Calculated properties

* CdSe in Pmmn, (100) surface, 6.5 Å film: hybrid DFT (HSE06) surface formation energy 0.30 J m⁻²
* La2Ir, (10-10) film, about 11 Å thick: hybrid DFT (HSE06) vacuum work function 2.53 eV